DFT results

When a sheet of AuCl (-1% biaxial strain in its plane) is calculated with PBE (remark: doubtful), the average nearest-neighbor distance is 2.369 Å, the vertical distance between the top and bottom atoms is 3.636 Å, the shortest Cl nearest-neighbour distance is 2.369 Å and the maximum distance from Cl to its first-shell neighbors is 2.369 Å.
We ran r2SCAN on GeSi$_{2}$O$_{6}$ (C222) (on the lattice of SnSi2O6) and found that its calculated band gap is 4.47 eV.